{"formula": "a-InGaZnO4 at a low density of 5.53 g/cm³", "case": "Ga atom (bonded to 4 O; to 5 O without the defect; 2.34 Å from the defect) at an O vacancy (charge 0; the missing O was bonded to 1 In, 2 Ga and 1 Zn; nearest metals Zn at 1.5 Å, Ga at 1.7 Å, Ga at 2.3 Å, In at 2.4 Å and Ga at 3.7 Å)", "xc": "r2SCAN", "remark": "such values missed their lab check; a learned potential made the glass", "⁷¹Ga QCC (C_Q) [MHz]": 17.5, "electric field gradient asymmetry parameter": 0.54}